Calculated properties

* SiGe (space group P3m1), (11-20) surface, 5.9 Å film, hydrogen-capped: HSE06@PBE ionization potential 5.10 eV
* TiSnS3Te (space group P3m1), neutral Te interstitial, 24-atom cell: PBE+D3(BJ) density of states within about 0.4 eV of the Fermi level 0.368 states/eV per atom
* corundum-type titanium sesquioxide (space group R-3c, No. 167): GGA-PBE lattice constant a 5.105 Å, lattice constant c 14.02 Å, density 4.525 g/cm³, mean distance to the nearest neighbour 2.022 Å, shortest distance between two atoms 2.022 Å [observed: a = 5.172, c = 13.68 Å, density = 4.486 g/cm³ (298 K)]
* TaNbC2 (space group R-3m), Mn substituting for Ta, 1 in 7: GGA-PBEsol substitution energy 2.49 eV
* Nb3TaSb4 (space group Cm, No. 8), Ti_Nb center (site 2 of 4), site fraction 1/12: PET-MAD-S 1.6+D3(BJ) (machine-learned potential) substitution energy -0.68 eV
* 3C-SiC (space group F-43m), (110) surface, 7.7 Å film, hydrogen-capped: revPBE (remark: doubtful: it includes the strain energy of another functional's geometry) surface energy relative to the bulk and H2 molecules -0.105 J/m²
* Zn2MnMgCl8, atomically thin sheet: GGA-PBE largest spin moment on one atom 4.361 μB
* NbTa4C5, (100)-oriented film, film thickness ~9 Å, {211}-oriented with respect to the parent cubic axes, Hf in place of the outermost Ta: GGA-PBEsol density of states within about 0.2 eV of the Fermi level 0.409 states/eV per atom